Q: What does r²SCAN give for hexagonal layered GaN with the atomic layers fixed flat (coherent with the wurtzite (0001) plane under -2% biaxial strain) (remark: not checked against measurements)?
A: The energy difference from the wurtzite film, E − E_film(wurtzite) is 683.9 meV per formula unit.

Task: estimate the r²SCAN+rVV10 result for GaN with 16.7% cation-site Y doping in the layered-hexagonal (h-BN-type) phase, layers held planar (lattice-matched in plane to wurtzite (0001), biaxially strained by 0%, one SQS supercell (Ga40Y8N48)) (remark: not checked against measurements).
Answer: energy difference from the wurtzite film, E − E_film(wurtzite) 446.6 meV per formula unit

Task: estimate the r²SCAN result for Al0.75Sc0.25N with 8.33% cation-site La doping in the layered-hexagonal (h-BN-type) phase, layers held planar (lattice-matched in plane to wurtzite (0001), biaxially strained by 0%, one SQS supercell (Al32Sc12La4N48)) (remark: not checked against measurements).
Answer: energy difference from the wurtzite film, E − E_film(wurtzite) 346.2 meV per formula unit

Task: estimate the r²SCAN result for layered hexagonal (held flat) ZnO with Mg on 33.3% of the cation sites (clamped to the wurtzite phase's (0001) plane at -1% biaxial strain, one quasi-random Zn32Mg16O48 cell) (remark: not checked against measurements).
Answer: energy difference from the wurtzite film, E − E_film(wurtzite) 261.8 meV per formula unit

Q: What does HSE06 on r²SCAN+rVV10 geometries give for layered hexagonal (held flat) AlN with Sc on 16.7% of the cation sites (clamped to the wurtzite phase's (0001) plane at -1% biaxial strain, one quasi-random Al40Sc8N48 cell) (remark: not checked against measurements)?
A: The energy difference from the wurtzite film, E − E_film(wurtzite) is 403.8 meV per formula unit.

Task: estimate the LDA result for AlN with 8.33% cation-site La doping in the layered-hexagonal (h-BN-type) phase, layers held planar (lattice-matched in plane to wurtzite (0001), biaxially strained by 0%, one SQS supercell (Al44La4N48)) (remark: not checked against measurements).
Answer: energy difference from the wurtzite film, E − E_film(wurtzite) 421.2 meV per formula unit